First-principles data

With r2SCAN meta-GGA, we obtain for the (100) surface plane of YWN3 (space group Ama2) (5.6 Å film) an ionization potential of 4.41 eV.